Simulation summary

Task: estimate the dielectric-dependent PBE0 result for a GaN channel with a Mg₀.₉Zr₀.₁O₁.₁ dielectric (remark: a learned potential made the glass).
Answer: calculated forbidden gap width of the dielectric 5.73 eV

Q: What does dielectric-dependent PBE0 give for amorphous Tb0.9Hf0.1O1.55 on GaN (remark: a learned potential made the glass; 4f levels left out)?
A: The calculated forbidden gap width of the dielectric is 5.71 eV.

Q: What does dielectric-dependent PBE0 give for a GaN channel with a La₀.₈Zr₀.₂O₁.₆ dielectric (remark: a learned potential made the glass)?
A: The calculated forbidden gap width of the dielectric is 5.47 eV.

Q: What does dielectric-dependent PBE0 give for a GaN channel with a CaHfO₃ dielectric (remark: a learned potential made the glass)?
A: The calculated forbidden gap width of the dielectric is 5.95 eV.

Task: estimate the dielectric-dependent PBE0 result for a 4H-SiC channel with a Zr₀.₇P₀.₃O₂.₁₅ dielectric (remark: a learned potential made the glass).
Answer: calculated forbidden gap width of the dielectric 6.62 eV